{"compound": "AlH2(EtCp) adsorbed on Al-terminated RuAl(100)", "method": "rev-vdW-DF2", "shortest bond from adsorbate Al to surface Ru [Å]": 2.53, "shortest bond from adsorbate Al to surface Al [Å]": 2.56, "shortest bond from adsorbate H to surface Al [Å]": 1.78, "longest C-C bond length within the adsorbate [Å]": 1.53, "Al-C bond length within the adsorbate [Å]": 2.05, "Al-H bond length within the adsorbate [Å]": 1.75}
{"compound": "AlMeCl2 adsorbed on bare Ru(0001)", "system": "coverage 0.99 per nm², intact", "method": "vdW-DF2", "remark": "at best metastable, as a reacted form is lower in r2SCAN+rVV10", "shortest bond from adsorbate Al to surface Ru [Å]": 2.59}